Simulation summary

Crystal & Theory & Relative total energy (P3m1 phase taken as zero) [meV atom⁻¹] \\
\hline
beta-silicon carbide & GGA-PBEsol & 0.16 \\